Calculated properties

At the r2SCAN meta-GGA level, SrNi3Ge2 (space group P63/mmc) shows a shear elastic modulus of 39 GPa and a Young's modulus of 104 GPa.